Simulation summary

We ran r2SCAN on NaPd4As3 [Imm2] and found that its density of states at the Fermi level is 0.44 per eV per atom. We ran r2SCAN on Ni₅RuGa₆ [Cmmm, #65] and found that its density of states at the Fermi level is 0.44 per eV per atom. We ran r2SCAN on Ti3RhGa2 [P4/mmm] and found that its density of states at the Fermi level is 0.67 per eV per atom. We ran r2SCAN on YNi₂Ge₂ [I4/mmm, #139] and found that its density of states at the Fermi level is 0.61 per eV per atom. We ran r2SCAN on Y₅GeP₄ [I4/m, #87] and found that its density of states at the Fermi level is 0.37 per eV per atom. When Y2RhPd [Pmc21] is calculated with r2SCAN, the density of states at the Fermi level is 0.58 per eV per atom. When HfTaMnRu [P4mm, #99] is calculated with r2SCAN, the density of states at the Fermi level is 0.19 per eV per atom. When TbNi₅Ge₃ [Pnma, #62] is calculated with r2SCAN, the density of states at the Fermi level is 0.46 per eV per atom. We ran r2SCAN on Ca₃RhSn [Fmmm, #69] and found that its density of states at the Fermi level is 0.33 per eV per atom. When Y₂AgZn₄Ga₃ [P4̄m2, #115] is calculated with r2SCAN, the density of states at the Fermi level is 0.30 per eV per atom. We ran r2SCAN+U on MnRh₂IrO₈ [Cmmm, #65] and found that its density of states at the Fermi level is 0.33 per eV per atom. When Ag₂AuAl [I4/mmm, #139] is calculated with r2SCAN, the density of states at the Fermi level is 0.25 per eV per atom. We ran r2SCAN on Rh₂VSi [Cmcm, #63] and found that its density of states at the Fermi level is 0.64 per eV per atom. We ran r2SCAN on Ba2AgZn3In4 [P-4m2] and found that its density of states at the Fermi level is 0.46 per eV per atom. When La₅Cu₂Ga₅ [C2/m, #12] is calculated with r2SCAN, the density of states at the Fermi level is 0.77 per eV per atom. When Ru3Rh6Pt2 [P-1] is calculated with r2SCAN, the density of states at the Fermi level is 1.05 per eV per atom. We ran r2SCAN on CaCoPdSi2 [I-4m2] and found that its density of states at the Fermi level is 0.39 per eV per atom. We ran r2SCAN on Sc₂Zr₃ [R3̄m, #166] and found that its density of states at the Fermi level is 1.39 per eV per atom. When Ba₂AgZn₂ [C2/m, #12] is calculated with r2SCAN, the density of states at the Fermi level is 0.80 per eV per atom. When ScCo2SiC [Cmcm] is calculated with r2SCAN, the density of states at the Fermi level is 0.30 per eV per atom. When Sr₂RhN₂ [I4/mmm, #139] is calculated with r2SCAN, the density of states at the Fermi level is 0.61 per eV per atom. When Mg12ZnGa3 [P4/mmm] is calculated with r2SCAN, the density of states at the Fermi level is 0.34 per eV per atom. We ran r2SCAN on Hf₃SnCN [P3̄m1, #164] and found that its density of states at the Fermi level is 0.19 per eV per atom. When LiDySn [P6₃mc, #186] is calculated with r2SCAN, the density of states at the Fermi level is 0.18 per eV per atom.